- tungsten sulfoselenide (WSeS) in C2/m, neutral interstitial Se (Se(i)), 24-atom cell, from the pure elements: PET-OMat-S+D3(BJ) (machine-learned potential) formation energy 2.97 eV